Computed values

MnCd2Br6 in No. 162 / r2SCAN+U+rVV10 / magnetic moment per atom: 0.00 μB per atom
Mn2CoO6 in No. 162 / r2SCAN+U+rVV10 / magnetic moment per atom: 0.78 μB per atom
TlTcBr6 in C2/m / r2SCAN+rVV10 / magnetic moment per atom: 0.00 μB per atom
In2Co3S2 in No. 166 / r2SCAN / magnetic moment per atom: 0.00 μB per atom
Fe2O(BO3) in P21/c / r2SCAN+U / magnetic moment per atom: 0.00 μB per atom
YbEuH2I2 in No. 99 / r2SCAN+rVV10 / magnetic moment per atom: 1.17 μB per atom
MnMgSb2S4Br2 in No. 12 / r2SCAN+rVV10 / magnetic moment per atom: 0.00 μB per atom
NiCeSi2 in No. 63 / r2SCAN / magnetic moment per atom: 0.00 μB per atom